Simulation summary

| Crystal | Symmetry | System | Functional | Remark | Result |
|---|---|---|---|---|---|
| W | Im-3m | adsorbed atomic O on the (110) surface, unreconstructed, with the step along [1-11], on the vicinal (5 4 -1) surface with terraces 11.6 Å wide, one O per 8.2 Å of step | PBEsol | the same calculation in r2SCAN+rVV10 missed its lab check | binding energy to the step (from its best terrace site to its best step site, positive if it gathers at steps) 0.28 eV; change in the step energy per length (on moving the O from the terrace to the step) -34 meV/Å; log10 of the ratio of its best step site's occupancy to its best terrace site's (dilute Boltzmann estimate at 25 °C) 4.7; log10 of the ratio of its best step site's occupancy to its best terrace site's (dilute Boltzmann estimate at 200 °C) 2.9; log10 of the ratio of its best step site's occupancy to its best terrace site's (dilute Boltzmann estimate at 400 °C) 2.1 |
| ZrO2 (polar orthorhombic, Pca2_1) co-doped with Y on 3.12% and Gd on 3.12% of cation sites, with charge-compensating vacancies on 1.56% of the O sublattice | - | 0 GPa, Zr30YGdO63 quasirandom supercell, single configuration | r2SCAN | not checked against measurements | Hill bulk modulus 199 GPa; Hill shear modulus 97 GPa |
| adsorbate-free Pd (111) facet | - | surface Pd atom (bonded to 9 Pd, and to C of the adsorbate; level with the adsorbate-free surface's top heavy atom; Pd-Pd 2.76 to 2.79 Å, Pd-adsorbate C 2.22 Å) beside intact adsorbed Ru(EtCp)2, at a coverage of 0.95/nm² | PBEsol ΔSCF on r²SCAN+rVV10 geometries | its lab check passed, but had no case like this; partly dissociated, with a bond stretched by over 18% | core-level Pd 3d5/2 binding energy (from the Fermi level, calibrated to one measured line) 335.24 eV; core-level Pd 3d5/2 binding-energy shift (relative to the substrate's own line) 0.16 eV |
| MoH2Cp2 adsorbed on Mo(110) precovered with 11.4 NH per nm² | - | 1.75 nm² cell | r²SCAN+rVV10//rev-vdW-DF2 | the same calculation in rev-vdW-DF2 missed its lab check on clean surfaces; it may split as it lands; an adsorbate's ring lies on the surface, and has nearly left its metal; an adsorbed state may be short-lived; it binds differently on the clean surface | change in adsorption energy from the clean surface (positive if weaker) 4.08 eV |
| O interstitial near the o-HfO2(100)/a-SiO2 interface | - | depth of 4.8 Å in amorphous SiO2 from interface 1, 2 Si neighbor(s) in charge state 0, 2 Si neighbor(s) in charge state -2 | HSE06 | one site in one model; a metastable level; the defect moves or rebonds away from this site; its depth differs with its charge; this method missed its lab check; includes rebonding | vertical level above valence band of orthorhombic HfO2 (charge -1 to -2) 4.87 eV; relaxation energy after the vertical transition (charge -1 to -2) 2.33 eV; vertical level above valence band of orthorhombic HfO2 (charge -2 to -1) 0.51 eV; relaxation energy after the vertical transition (charge -2 to -1) 2.03 eV; mass-weighted displacement ΔQ between the charge states (-1/-2) 9.2 amu^½ Å |
| gaseous CFBrI2 | - | name: bromofluorodiiodomethane | binary-encounter-Bethe (BEB) theory on G0W0 levels//ωB97X-D3(BJ) | not checked against measurements | total electron-impact ionization cross section at 70 eV 17.3 Å²; total electron-impact ionization cross section at 100 eV 16.2 Å²; total electron-impact ionization cross section at 200 eV 12.3 Å²; total electron-impact ionization cross section at 500 eV 7.02 Å²; total electron-impact ionization cross section at 1000 eV 4.20 Å² |
| bilayer of GaSe-type In2SeTe (Se-In-In-Te from the bottom) on GaSe-type In2SeTe (Te-In-In-Se from the bottom) in AbbA AbbA stacking | - | stacking sequence read from the bottom up, capital letters denote anions | LDA | not checked against measurements | energy relative to AbbA BccB stacking 104.33 meV per unit cell; interlayer spacing between the facing atomic planes 3.733 Å |
| amorphous 5:1:6 indium-gallium-zinc oxide | - | Zn atom (bonded to 5 O; 3.95 Å from the defect) at interstitial H (charge +1; as a hydroxyl; nearest metals Zn at 2.4 Å, Ga at 2.6 Å, Zn at 2.6 Å, Zn at 2.7 Å and In at 2.8 Å) | HSE06 on r²SCAN geometries | such values missed their lab check; a learned potential made the glass; the sign means little, as η is near 1 | quadrupole coupling C_Q of ⁶⁷Zn 15.0 MHz |